Simulation summary

- Ti6IrBi (Pm-3): r²SCAN net moment 0.0 μB/atom